* Co3NiCu3Zn (P-6m2): PW91 net spin moment 0.6 μB per atom
* LiFe6SnGe3 (R3m), -2.4% biaxial strain parallel to (0001): PBEsol (remark: doubtful) net spin moment 0.9 μB per atom
* Ba5NiSn3O12 (P31m): r2SCAN net spin moment 0.1 μB per atom
* VNbO4 (P-4m2), using the AlNbO4 cell parameters: PBE net spin moment 0.3 μB per atom
* Ni2In-type FeNiGe: PBE net spin moment 0.8 μB per atom
* fcc Ni, -1% biaxial strain parallel to (111): PBE net spin moment 0.6 μB per atom; vs lab value: unstrained Ni (fcc, Fm-3m): saturation moment per atom = 0.6 μB
* CoPdNi2 (C2/m), +2% [100] uniaxial strain, lateral dimensions fixed: PBEsol net spin moment 0.9 μB per atom
* Na3Co3TeO8 (C2/m): PBE+U net spin moment 0.1 μB per atom
* LaFe9Si4 (I4/mcm): PBE net spin moment 0.8 μB per atom
* TiOHCl (Pmm2), +1.6% biaxial strain in the (001) plane, other dimensions held: PBE net spin moment 0.3 μB per atom
* MnO2 (P42nm): LDA+U net spin moment 0.0 μB per atom
* rutile CoF2: r2SCAN+rVV10 net spin moment 1.0 μB per atom